With r2SCAN+rVV10, we obtain for triclinic Cd₃GeLi₂S₂SeTe₃ (011) in P1 a surface energy σ of 0.45 J/m2.